- monoclinic Ag₃Zn₃Al₂ (C2/m), (010) surface plane, 11.4 Å thin film: r²SCAN work function 4.52 eV
- monoclinic PdNi₂Sn₄ (C2/m), (110) surface plane, 7.8 Å thin film: BEEF-vdW work function 4.66 eV
- D0a TiCu₃, (100) surface plane, 4.3 Å thin film: HSE06 work function 4.15 eV
- orthorhombic VMo₃ (Immm), (010) surface plane, 10.9 Å thin film: r²SCAN work function 4.59 eV
- trigonal BaSrAg₂Zn₂ (P3̄m1), (112̄0) surface plane, 4.6 Å thin film: PBEsol work function 3.20 eV
- ZrRhCuIn, (110) slab, film thickness ~9 Å: vdW-DF-cx work function 4.10 eV
- tetragonal ZrZn₂Sb (I4̄m2), (100) surface plane, 4.0 Å thin film: r²SCAN work function 4.49 eV
- NbPt6Ni2 (C2/m), (100) surface, 22.0 Å film: HSE12s work function 5.06 eV
- tetragonal BaAuAl₂Ge (I4mm), (100) surface plane, 6.6 Å thin film: r²SCAN work function 3.49 eV
- tetragonal TiNi₂Al₅ (I4/mmm), (100) surface plane, 7.8 Å thin film: PBEsol work function 4.53 eV
- Sc3Rh (Pnma), (100) surface, 9.8 Å film: r²SCAN work function 3.26 eV
- tetragonal Sc₂ZrAl₅ (I4/mmm), (100) surface plane, 10.2 Å thin film: optB88-vdW work function 3.91 eV